Formula & Space group & System & Functional & Azimuthally averaged tensile surface stress [N/m] \\
\hline
La5RuSn2 & Pbam & (100) surface, ending in La over La and Sn & r²SCAN & 0.8 \\